Relaxed structures from a DFT study of these cases:
- an As vacancy with added S near the interface of Al2O3 on cation-terminated In0.5Ga0.5As(001)
- an As vacancy near the interface of Al2O3 on cation-terminated In0.5Ga0.5As(001)

They can include metastable forms and reference structures, such as a clean host or a free molecule. Learned potentials proposed many of the starting structures, and made any amorphous part.

A periodic cell (Al58As47Ga28H2In28O98S, charge +1), relaxed in HSE06:
262
Lattice="11.849 0 0 0 11.7451 0 0.4268 0.5867 31.418" pbc="T T T"
In 6.497 5.654 0.023
In 0.497 0.11 0.079
Ga 9.074 3.147 0.082
O 7.87 10.595 0.143
Ga 2.667 3.319 0.244
In 11.415 6.613 0.277
In 6.139 0.054 0.485
Ga 2.913 9.158 0.833
Ga 8.967 9.274 0.853
As 4.4 4.731 1.525
As 7.654 1.812 1.662
As 10.261 4.706 1.656
As 1.696 1.67 1.833
As 1.547 7.466 1.823
As 7.531 7.461 1.755
As 10.564 10.772 1.879
As 4.429 10.607 2.009
In 0.052 3.215 3.115
In 5.94 3.262 3.083
Ga 9.038 0.365 3.218
Ga 3.111 6.078 3.182
Ga 8.895 6.067 3.243
In 6.005 8.952 3.292
In 0.093 9.111 3.315
Ga 3.021 0.334 3.397
As 1.7 4.624 4.625
As 7.653 10.529 4.615
As 4.485 1.785 4.717
As 10.332 1.828 4.714
As 7.534 4.62 4.697
As 4.351 7.573 4.735
As 10.316 7.563 4.673
As 1.695 10.534 4.796
In 6.062 0.231 6.121
Ga 3.053 3.203 6.147
In 0.114 6.114 6.104
Ga 8.974 9.064 6.126
In 11.904 0.298 6.161
Ga 8.941 3.216 6.181
In 5.992 6.121 6.171
Ga 3.042 9.06 6.225
As 1.686 1.74 7.625
As 7.613 1.707 7.64
As 4.406 4.648 7.639
As 10.355 4.671 7.608
As 1.663 7.575 7.644
As 7.598 7.614 7.614
As 4.452 10.536 7.622
As 10.325 10.533 7.613
Ga 8.981 0.244 9.101
Ga 3.064 0.255 9.057
In 6.008 3.175 9.09
In 11.922 3.188 9.094
Ga 3.042 6.106 9.085
Ga 8.992 6.145 9.051
In 6.007 9.06 9.109
In 11.904 9.057 9.08
As 7.638 4.662 10.517
As 1.677 10.534 10.511
As 4.423 1.7 10.562
As 10.36 1.702 10.588
As 1.668 4.662 10.569
As 4.421 7.543 10.557
As 10.339 7.574 10.571
As 7.604 10.528 10.574
Ga 3 9.015 11.936
In 11.985 0.237 12.043
In 6.052 0.282 12.046
Ga 3.046 3.177 11.982
Ga 8.988 3.213 12.006
In 6.068 6.106 12.015
Ga 8.956 9.037 12.012
In 11.946 6.125 12.057
As 4.462 4.597 13.445
As 4.383 10.466 13.353
As 10.365 10.475 13.447
As 1.711 1.757 13.53
As 7.615 1.815 13.515
As 10.345 4.663 13.539
As 7.636 7.552 13.531
As 1.628 7.663 13.531
Ga 9.057 0.29 14.815
Ga 3.106 6.139 14.767
Ga 3.044 11.869 14.831
In 5.948 9.051 14.85
In 11.863 3.129 15.003
In 5.971 3.205 15.074
Ga 9.044 6.141 15.07
In 11.707 8.93 15.088
S 1.956 4.549 16.122
As 7.628 10.583 16.151
As 4.672 1.258 16.329
As 1.544 10.583 16.29
As 4.447 7.485 16.374
As 10.379 1.579 16.527
As 7.672 4.562 16.533
As 10.441 7.326 16.74
Ga 2.895 8.988 17.518
Ga 8.835 8.998 17.509
In 6.439 6.462 17.781
Ga 8.905 2.879 18.024
In 0.386 0.417 18.056
In 6.499 11.933 18.068
Ga 3.448 1.926 18.205
In 1.716 5.698 18.192
O 1.534 7.753 18.19
O 7.339 8.207 18.406
O 1.637 2.053 18.636
O 7.91 1.519 18.94
O 4.381 3.294 19.035
H 9.684 3.747 19.046
O 3.277 9.932 18.969
O 8.759 10.191 19.081
O 3.375 5.955 19.518
O 4.063 0.841 19.654
O 0.827 4.627 19.739
Al 0.883 8.31 19.7
O 5.922 10.546 19.693
Al 4.655 4.788 19.833
O 6.058 5.863 19.783
O 11.299 9.257 19.823
Al 7.262 9.362 19.767
O 11.659 11.712 19.986
Al 1.211 2.927 20.115
Al 10.152 10.674 20.139
Al 4.125 10.861 20.111
Al 4.433 2.282 20.744
O 11.85 7.062 20.65
Al 8.027 1.488 20.772
O 11.504 2.524 20.816
O 2.259 8.318 20.841
O 6.305 2.219 20.943
Al 3.134 6.843 21.025
O 9.597 0.537 21.114
O 2.639 2.959 21.155
Al 0.475 5.52 21.23
O 7.174 8.267 21.199
O 4.793 4.05 21.444
Al 6.235 6.733 21.355
O 8.591 3.12 21.511
Al 10.896 8.424 21.455
O 9.508 9.647 21.476
Al 11.45 0.852 21.635
O 3.243 10.63 21.751
Al 10.321 3.295 21.944
Al 6.787 3.696 21.961
O 2.145 5.671 21.957
O 4.588 6.942 21.953
O 7.391 11.948 21.958
O 4.368 1.156 22.23
O 10.952 4.945 22.185
O 1.281 0.944 22.384
O 6.966 5.468 22.36
Al 2.167 9.284 22.357
Al 3.071 4.123 22.487
O 9.826 7.437 22.492
Al 8.423 8.619 22.546
O 0.342 9.124 22.495
Al 6.043 1.077 22.683
Al 9.015 11.502 22.821
Al 2.888 12.072 22.845
O 10.89 11.47 23.023
O 11.048 2.353 23.25
O 6.567 2.703 23.397
Al 10.276 6.057 23.477
O 2.872 8.116 23.545
O 1.61 3.789 23.622
O 4.163 4.795 23.727
O 8.546 10.003 23.721
Al 1.075 2.083 23.793
Al 11.857 10.284 23.819
Al 3.804 6.594 23.854
O 7.581 7.729 23.864
O 8.889 1.19 23.959
O 1.852 10.384 23.998
Al 7.277 6.026 24.061
O 8.958 5.212 24.242
O 6.234 0.472 24.423
O 2.819 1.312 24.361
O 11.75 6.391 24.413
Al 7.393 1.785 24.635
Al 1.178 5.149 24.743
O 5.292 6.859 24.735
Al 10.341 1.72 24.922
Al 2.424 9.002 25.022
Al 8.182 8.973 25.138
O 12.116 1.478 25.233
O 2.62 6.003 25.241
O 11.053 9.602 25.221
Al 5.062 4.654 25.255
O 6.813 4.814 25.25
O 6.377 9.581 25.431
O 9.489 7.608 25.556
Al 8.561 4.179 25.725
Al 11.413 7.813 25.692
O 10.27 3.405 25.787
Al 3.711 1.485 25.897
Al 5.417 8.194 25.912
Al 6.114 11.254 25.909
O 4.643 3.045 25.975
O 7.874 2.558 26.076
O 3.738 8.798 26.148
O 1.267 8.355 26.151
O 9.771 0.542 26.298
O 1.051 4.348 26.318
O 4.605 11.846 26.563
O 8.623 9.741 26.709
Al 10.311 10.547 26.701
Al 0.758 1.086 26.846
O 4.536 5.384 26.887
Al 2.633 5.144 27.026
O 11.163 6.611 27.043
O 2.412 1.518 27.132
Al 11.439 3.703 27.108
Al 9.397 6.694 27.061
O 6.612 7.493 27.071
O 12.114 11.212 27.055
O 6.975 12.101 27.244
O 8.738 5.089 27.258
Al 8.489 1.329 27.405
Al 2.619 8.145 27.543
Al 4.86 3.698 27.743
O 11.568 2.103 27.874
O 1.938 6.509 27.961
Al 7.662 8.872 28.046
Al 5.62 6.362 28.106
O 3.112 3.849 28.207
O 10.851 9.483 28.205
O 4.199 7.612 28.328
Al 12.132 6.248 28.442
O 6.09 9.724 28.44
Al 5.437 12.167 28.384
O 4.921 2.139 28.491
O 8.772 2.722 28.539
O 6.269 4.653 28.457
O 8.887 7.501 28.475
O 1.993 9.565 28.644
Al 0.395 10.44 28.603
Al 8.007 4.267 28.725
O 11.776 4.536 28.692
Al 3.092 1.989 28.771
O 9.261 12.112 28.86
O 3.733 11.938 29.155
Al 10.628 1.409 29.251
Al 5.204 8.583 29.403
Al 10.018 8.51 29.461
O 8.474 9.549 29.512
O 6.162 7.122 29.742
O 11.469 7.225 29.678
Al 3.046 10.498 29.743
O 11.798 11.784 29.718
Al 8.09 11.198 29.8
O 1.722 2.156 29.917
O 6.529 12.056 29.856
Al 0.645 3.563 30.032
O 8.302 4.781 30.445
O 10.895 2.704 30.56
O 4.18 9.383 30.556
H 4.127 3.256 30.68
O 1.499 4.663 31.082
O 10.448 8.805 31.19
O 2.152 10.779 31.226

A periodic cell (Al58As47Ga28H2In28O98S, net moment 1 μB), relaxed in HSE06:
262
Lattice="11.849 0 0 0 11.7451 0 0.4268 0.5867 31.418" pbc="T T T"
In 6.5 5.652 0.027
In 0.487 0.127 0.069
Ga 9.081 3.154 0.084
O 7.855 10.598 0.133
Ga 2.661 3.32 0.237
In 11.421 6.617 0.275
In 6.136 0.069 0.474
Ga 2.91 9.179 0.835
Ga 8.96 9.282 0.838
As 4.397 4.734 1.523
As 7.654 1.82 1.66
As 10.263 4.715 1.656
As 1.691 1.677 1.83
As 1.549 7.478 1.819
As 7.531 7.468 1.751
As 10.556 10.779 1.87
As 4.432 10.622 2.009
In 0.052 3.222 3.117
In 5.938 3.269 3.084
Ga 9.035 0.369 3.216
Ga 3.112 6.086 3.178
Ga 8.893 6.075 3.241
In 6.005 8.959 3.288
In 0.086 9.12 3.308
Ga 3.017 0.343 3.395
As 1.7 4.631 4.621
As 7.65 10.535 4.613
As 4.481 1.791 4.714
As 10.33 1.833 4.71
As 7.533 4.627 4.694
As 4.35 7.579 4.73
As 10.314 7.571 4.668
As 1.691 10.54 4.79
In 6.056 0.234 6.12
Ga 3.051 3.208 6.148
In 0.11 6.119 6.1
Ga 8.97 9.069 6.124
In 11.901 0.303 6.161
Ga 8.939 3.22 6.179
In 5.987 6.127 6.171
Ga 3.037 9.063 6.222
As 1.684 1.744 7.622
As 7.608 1.71 7.633
As 4.403 4.652 7.637
As 10.351 4.678 7.602
As 1.659 7.575 7.638
As 7.593 7.621 7.61
As 4.447 10.537 7.616
As 10.323 10.535 7.607
Ga 8.975 0.246 9.097
Ga 3.06 0.254 9.058
In 6.009 3.18 9.092
In 11.922 3.198 9.093
Ga 3.033 6.105 9.088
Ga 8.984 6.147 9.05
In 6 9.063 9.111
In 11.901 9.058 9.078
As 7.633 4.67 10.517
As 4.413 7.545 10.549
As 1.674 10.529 10.506
As 4.425 1.697 10.551
As 10.352 1.708 10.569
As 1.665 4.662 10.573
As 10.333 7.577 10.564
As 7.598 10.532 10.57
Ga 2.996 9.009 11.945
In 11.975 0.242 12.025
Ga 3.047 3.164 11.985
Ga 8.988 3.214 12.003
In 6.049 6.104 12.02
Ga 8.946 9.035 12.013
In 6.047 0.283 12.054
In 11.934 6.131 12.062
As 4.444 4.598 13.441
As 4.384 10.461 13.351
As 10.343 10.499 13.428
As 1.707 1.732 13.503
As 7.609 1.826 13.509
As 10.358 4.638 13.532
As 1.635 7.646 13.531
As 7.614 7.561 13.528
Ga 9.06 0.317 14.828
Ga 3.054 6.076 14.82
Ga 3.039 11.861 14.832
In 5.916 9.039 14.883
In 11.97 3.187 15.017
Ga 8.994 6.086 15.022
In 11.759 9.01 15.044
In 5.96 3.218 15.072
As 7.576 10.64 16.148
S 1.936 4.556 16.175
As 4.648 1.286 16.318
As 1.588 10.568 16.324
As 4.427 7.458 16.366
As 10.415 1.613 16.492
As 7.651 4.575 16.542
As 10.351 7.428 16.617
Ga 8.763 9.062 17.508
Ga 2.842 8.858 17.573
In 6.386 6.466 17.811
In 0.456 5.754 17.893
In 0.392 0.427 18.046
Ga 8.92 2.876 18.004
In 6.445 11.975 18.097
Ga 3.434 1.975 18.196
O 1.434 7.731 18.18
O 7.304 8.225 18.409
O 1.63 2.059 18.635
O 7.925 1.523 18.93
O 4.444 3.264 19.044
H 9.7 3.759 19.016
O 3.291 9.88 18.961
O 8.747 10.189 19.101
O 3.484 6.011 19.519
O 4.061 0.829 19.623
Al 0.887 8.281 19.717
O 5.911 10.557 19.706
O 0.819 4.653 19.773
Al 4.648 4.801 19.809
O 6.14 5.807 19.803
O 11.293 9.241 19.848
Al 7.241 9.369 19.782
O 11.667 11.694 19.97
Al 1.219 2.979 20.096
Al 10.159 10.661 20.141
Al 4.103 10.849 20.095
Al 4.448 2.278 20.719
O 11.831 7.063 20.69
Al 8.053 1.488 20.765
O 11.521 2.508 20.81
O 6.323 2.186 20.939
O 2.256 8.309 20.858
Al 3.176 6.84 20.968
O 9.617 0.533 21.105
O 2.658 2.967 21.14
Al 0.525 5.532 21.247
O 7.176 8.266 21.208
O 4.832 4.038 21.433
Al 6.238 6.72 21.354
O 8.61 3.122 21.494
Al 10.897 8.429 21.478
O 9.508 9.663 21.503
Al 11.469 0.844 21.608
O 3.231 10.633 21.746
Al 10.344 3.299 21.926
Al 6.771 3.701 21.931
O 2.19 5.699 21.984
O 4.603 6.973 21.984
O 7.415 11.936 21.953
O 4.38 1.149 22.211
O 10.982 4.946 22.196
O 1.288 0.945 22.381
O 6.987 5.466 22.366
Al 2.171 9.277 22.359
Al 3.099 4.134 22.466
O 9.819 7.442 22.513
O 0.345 9.126 22.52
Al 8.416 8.62 22.558
Al 6.061 1.082 22.651
Al 9.032 11.487 22.81
Al 2.898 12.082 22.832
O 10.904 11.48 23.024
O 11.056 2.373 23.255
O 6.587 2.707 23.376
Al 10.304 6.051 23.465
O 1.626 3.795 23.611
O 2.881 8.139 23.567
O 4.181 4.806 23.71
O 8.545 10.002 23.737
Al 1.078 2.094 23.776
Al 3.815 6.608 23.791
Al 11.87 10.298 23.828
O 7.568 7.728 23.881
O 8.902 1.183 23.954
Al 7.33 6.01 24.047
O 1.856 10.4 24.016
O 8.99 5.212 24.249
O 2.832 1.33 24.347
O 6.242 0.479 24.408
O 11.764 6.4 24.418
Al 7.404 1.791 24.612
Al 1.197 5.152 24.73
O 5.256 6.841 24.771
Al 10.352 1.723 24.905
Al 2.431 9.018 25.034
Al 8.179 8.973 25.148
O 12.127 1.483 25.225
O 2.638 5.992 25.245
O 11.058 9.611 25.229
Al 5.062 4.745 25.254
O 6.829 4.836 25.256
O 6.37 9.586 25.442
O 9.489 7.618 25.565
Al 8.567 4.178 25.726
Al 11.42 7.819 25.689
O 10.27 3.399 25.792
Al 3.721 1.528 25.878
Al 5.408 8.195 25.916
Al 6.113 11.27 25.893
O 4.637 3.101 25.968
O 7.872 2.557 26.067
O 1.273 8.363 26.161
O 3.74 8.821 26.173
O 9.781 0.546 26.296
O 1.051 4.358 26.312
O 4.613 11.885 26.552
O 8.624 9.747 26.718
Al 10.315 10.551 26.699
Al 0.767 1.096 26.837
O 4.542 5.416 26.919
Al 2.636 5.159 27.015
O 11.167 6.622 27.044
O 2.419 1.54 27.119
Al 11.444 3.709 27.099
Al 9.402 6.698 27.062
O 6.607 7.51 27.088
O 12.122 11.223 27.059
O 6.978 12.102 27.24
O 8.749 5.09 27.261
Al 8.492 1.33 27.389
Al 2.622 8.157 27.552
Al 4.863 3.722 27.731
O 11.579 2.111 27.874
O 1.943 6.518 27.966
Al 5.62 6.377 28.125
Al 7.666 8.876 28.051
O 3.111 3.865 28.206
O 10.857 9.492 28.209
Al 12.138 6.254 28.438
O 4.197 7.633 28.354
Al 5.437 12.193 28.368
O 4.924 2.163 28.483
O 8.791 2.722 28.535
O 6.28 4.664 28.465
O 8.891 7.502 28.479
O 6.109 9.739 28.471
Al 0.396 10.456 28.607
Al 8.017 4.268 28.722
O 11.775 4.544 28.687
O 1.992 9.58 28.656
Al 3.094 2.01 28.755
O 9.254 12.112 28.853
O 3.737 11.955 29.144
Al 10.61 1.427 29.237
Al 5.21 8.6 29.419
Al 10.025 8.514 29.459
O 8.485 9.55 29.519
O 11.473 7.227 29.678
Al 3.051 10.518 29.742
O 11.786 11.801 29.719
O 6.162 7.132 29.759
Al 8.075 11.198 29.785
O 6.526 12.082 29.848
O 1.73 2.167 29.914
Al 0.646 3.57 30.02
O 8.308 4.781 30.446
O 10.896 2.712 30.558
O 4.184 9.408 30.565
H 4.132 3.265 30.681
O 1.495 4.669 31.079
O 10.454 8.809 31.191
O 2.155 10.804 31.226

A periodic cell (Al58As47Ga28H2In28O98S, net moment 1 μB), relaxed in HSE06:
262
Lattice="11.849 0 0 0 11.7451 0 0.4268 0.5867 31.418" pbc="T T T"
In 6.508 5.636 0.025
In 0.485 0.119 0.061
Ga 9.087 3.142 0.082
O 7.864 10.591 0.121
Ga 2.658 3.312 0.232
In 11.429 6.603 0.271
In 6.143 0.059 0.463
Ga 2.914 9.174 0.837
Ga 8.965 9.272 0.829
As 4.398 4.726 1.524
As 7.656 1.81 1.659
As 10.267 4.706 1.658
As 7.534 7.461 1.749
As 1.689 1.67 1.828
As 1.551 7.472 1.822
As 10.556 10.771 1.869
As 4.439 10.618 2.007
In 0.056 3.215 3.123
In 5.942 3.262 3.083
Ga 9.036 0.361 3.218
Ga 3.116 6.08 3.183
Ga 8.898 6.071 3.241
In 6.01 8.955 3.289
In 0.088 9.115 3.309
Ga 3.021 0.34 3.392
As 1.703 4.627 4.631
As 7.65 10.532 4.624
As 4.483 1.788 4.717
As 10.332 1.826 4.716
As 7.536 4.623 4.695
As 4.355 7.577 4.736
As 10.317 7.567 4.672
As 1.695 10.537 4.79
In 6.053 0.235 6.131
In 0.113 6.118 6.108
Ga 8.975 9.065 6.133
In 11.906 0.297 6.167
Ga 3.057 3.204 6.158
Ga 8.94 3.217 6.184
In 5.995 6.124 6.176
Ga 3.04 9.065 6.226
As 1.69 1.735 7.632
As 7.607 1.714 7.643
As 4.411 4.652 7.647
As 10.352 4.677 7.611
As 1.66 7.581 7.645
As 7.599 7.616 7.621
As 4.442 10.539 7.631
As 10.329 10.531 7.618
Ga 3.055 0.248 9.088
Ga 8.975 0.245 9.101
In 6.016 3.187 9.112
In 11.928 3.196 9.093
Ga 3.042 6.114 9.091
Ga 8.992 6.147 9.069
In 6.005 9.065 9.116
In 11.905 9.058 9.098
As 7.64 4.68 10.547
As 4.424 1.704 10.568
As 10.356 1.71 10.567
As 1.666 4.673 10.567
As 4.415 7.556 10.56
As 10.342 7.574 10.591
As 1.665 10.521 10.55
As 7.607 10.527 10.575
Ga 3.038 3.185 11.985
Ga 9.013 3.218 12.015
In 6.056 6.136 12.039
Ga 3.004 9.002 11.986
Ga 8.947 9.034 12.034
In 11.937 0.235 12.052
In 6.052 0.279 12.055
In 11.954 6.128 12.083
As 4.462 4.599 13.441
As 4.393 10.471 13.37
As 1.684 1.752 13.488
As 7.645 1.805 13.492
As 10.311 10.494 13.479
As 10.385 4.643 13.567
As 1.661 7.605 13.589
As 7.612 7.586 13.566
Ga 3.054 11.924 14.807
Ga 9.001 0.289 14.904
Ga 3.16 6.08 14.879
In 5.945 9.102 14.936
In 5.999 3.184 15.018
Ga 9.001 6.093 15.041
In 11.929 3.117 15.058
In 11.781 9.016 15.058
As 4.566 1.403 16.311
S 1.988 4.498 16.31
As 1.626 10.587 16.288
As 7.406 10.802 16.298
As 4.469 7.491 16.422
As 10.418 1.546 16.546
As 7.666 4.549 16.521
As 10.312 7.497 16.622
Ga 8.719 9.166 17.475
Ga 2.844 8.894 17.587
Ga 3.167 2.762 17.656
In 6.452 6.451 17.807
In 0.385 5.84 17.93
Ga 8.905 2.836 18.009
In 0.504 0.412 18.07
O 1.434 7.762 18.183
In 6.128 0.392 18.333
O 7.36 8.199 18.401
O 1.626 2.168 18.551
O 7.881 1.521 18.936
O 4.365 3.354 18.937
H 9.674 3.747 19.009
O 3.127 9.939 19.013
O 8.762 10.187 19.121
O 3.485 6.064 19.508
O 4.355 0.743 19.597
O 0.798 4.689 19.746
Al 0.939 8.348 19.731
O 5.864 10.382 19.738
Al 4.644 4.848 19.789
O 6.152 5.815 19.798
Al 7.269 9.33 19.779
O 11.329 9.283 19.861
O 11.687 11.735 19.972
Al 1.202 3.007 20.057
Al 10.174 10.683 20.139
Al 4.113 10.798 20.125
Al 4.423 2.262 20.596
O 11.858 7.092 20.664
Al 8.061 1.507 20.759
O 11.524 2.531 20.799
O 6.322 2.227 20.902
O 2.281 8.324 20.898
Al 3.185 6.851 20.981
O 9.625 0.545 21.105
O 2.647 2.959 21.077
Al 0.531 5.557 21.238
O 7.222 8.233 21.209
O 4.806 4.04 21.376
Al 6.253 6.721 21.354
O 8.617 3.136 21.489
Al 10.916 8.447 21.472
O 9.527 9.681 21.511
Al 11.472 0.869 21.621
O 3.245 10.644 21.781
Al 10.349 3.317 21.918
Al 6.766 3.71 21.909
O 7.404 11.962 21.932
O 2.198 5.689 21.967
O 4.618 6.97 21.986
O 4.355 1.218 22.182
O 10.992 4.961 22.187
O 1.294 0.952 22.379
Al 3.118 4.112 22.426
O 6.982 5.46 22.364
Al 2.181 9.288 22.398
O 9.845 7.451 22.51
O 0.354 9.13 22.527
Al 6.037 1.111 22.613
Al 8.437 8.616 22.556
Al 9.03 11.485 22.795
Al 2.915 12.119 22.814
O 10.908 11.487 23.035
O 11.059 2.367 23.236
O 6.581 2.716 23.354
Al 10.31 6.057 23.468
O 1.64 3.785 23.588
O 2.895 8.127 23.582
O 4.194 4.79 23.685
O 8.54 10.004 23.732
Al 1.086 2.092 23.776
Al 3.828 6.592 23.785
Al 11.869 10.296 23.837
O 8.894 1.181 23.939
O 7.584 7.721 23.878
Al 7.327 6.006 24.046
O 1.849 10.377 24.045
O 8.994 5.209 24.241
O 2.834 1.323 24.348
O 6.219 0.486 24.381
O 11.777 6.392 24.417
Al 7.394 1.79 24.586
Al 1.211 5.138 24.714
O 5.273 6.826 24.76
Al 10.351 1.707 24.887
Al 2.434 9.001 25.05
Al 8.184 8.968 25.142
O 12.127 1.48 25.218
Al 5.065 4.725 25.24
O 6.833 4.821 25.249
O 2.655 5.97 25.236
O 11.058 9.597 25.232
O 6.37 9.579 25.433
O 9.497 7.605 25.561
Al 8.57 4.166 25.714
Al 11.426 7.807 25.692
O 10.27 3.385 25.778
Al 3.724 1.515 25.874
Al 5.416 8.182 25.907
Al 6.108 11.267 25.865
O 7.87 2.543 26.049
O 4.64 3.087 25.959
O 1.276 8.344 26.176
O 3.747 8.796 26.184
O 9.782 0.531 26.279
O 1.057 4.341 26.296
O 4.611 11.868 26.543
O 8.625 9.732 26.718
Al 10.315 10.539 26.697
Al 0.768 1.084 26.829
O 4.549 5.402 26.911
Al 2.642 5.142 27.005
O 11.169 6.603 27.041
O 2.42 1.526 27.114
Al 11.448 3.696 27.083
Al 9.406 6.682 27.056
O 6.605 7.499 27.087
O 12.122 11.213 27.056
O 6.976 12.088 27.22
O 8.753 5.073 27.253
Al 8.491 1.314 27.368
Al 2.627 8.138 27.563
Al 4.869 3.708 27.724
O 11.58 2.1 27.864
O 1.948 6.496 27.963
Al 7.667 8.86 28.049
Al 5.622 6.363 28.123
O 3.117 3.849 28.199
O 10.861 9.478 28.207
Al 12.142 6.238 28.433
O 4.197 7.612 28.371
Al 5.441 12.175 28.355
O 4.928 2.146 28.471
O 8.797 2.702 28.523
O 6.284 4.649 28.462
O 8.895 7.486 28.474
O 6.114 9.725 28.477
Al 0.398 10.445 28.604
Al 3.099 1.996 28.748
Al 8.022 4.25 28.714
O 11.779 4.527 28.675
O 1.994 9.567 28.66
O 9.256 12.091 28.832
O 3.742 11.941 29.138
Al 10.603 1.419 29.222
Al 5.215 8.585 29.425
Al 10.03 8.498 29.455
O 8.489 9.533 29.517
O 11.478 7.21 29.675
Al 3.056 10.507 29.742
O 11.783 11.793 29.714
O 6.173 7.118 29.759
Al 8.079 11.183 29.773
O 6.533 12.072 29.836
O 1.735 2.155 29.909
Al 0.648 3.556 30.009
O 8.314 4.763 30.44
O 10.896 2.7 30.55
O 4.189 9.398 30.569
H 4.135 3.264 30.678
O 1.491 4.658 31.071
O 10.46 8.794 31.188
O 2.16 10.799 31.226
